First-principles data

According to r2SCAN, F on O's site next to Mg on Sc's site in cubic Sc2O3 [Ia-3] has a lowest energy found at a separation of 3.87 Å relative to the nearest-neighbor pair (charge state 0) of 0.29 eV, a lowest energy found at a separation of 4.0 Å relative to the nearest-neighbor pair (charge state 0) of 0.28 eV and a lowest energy found at a separation of 4.41 Å relative to the nearest-neighbor pair (charge state 0) of 0.26 eV.

According to HSE06, the (10-10) surface of indium β-alumina (InAl₁₁O₁₇) (In (out of InAl₆O₃) termination above half a plane of O, Al₆O₃ (out of InAl₆O₃) and 2 O, from the bulk band edges) has an electron affinity of 1.20 eV.

At the r2SCAN level, the (110) surface of monoclinic wolframite-type CuWO₄ [P2/c] (O termination above O) shows a specific surface energy of 0.65 J m-2.

At the r2SCAN+rVV10 with HSE06 band edges level, Li_{Cd} in Mg₂CdZn₂Te₅ [I-4m2] (in the growth that favours it most) (remark: further charges may be stable) shows an E_form (EF at midgap) of 0.05 eV.

According to HSE06, the (Hᵢ + Mg_{Ga}) complex in zinc-blende GaP has a metastable (-1/-2) double acceptor level above the valence band of 1.27 eV and a metastable (-1/-2) double acceptor level below the conduction band of 0.97 eV.

According to r2SCAN, the (011) surface of Ba₃Si₂B₆O₁₆ [P-1] (half a plane of Ba termination above B) has an occupied surface-state level above the bulk VBM of 0.52 eV and a mean of the two principal surface stresses (tension positive) of 0.0 N/m.

According to r2SCAN with HSE06 band edges, F_{O} in cubic Lu₂O₃ (in the growth that favours it most) (remark: further charges may be stable) has a charge-state +1 formation energy (EF at the VB maximum) of -4.04 eV and a charge-state -1 formation energy (EF at the VB maximum) of 6.51 eV.

At the r2SCAN level, the (011) surface of Ca₃Al₂Si₂ [Immm] (Ca termination above Ca and Si) shows an electron work function of 3.05 eV.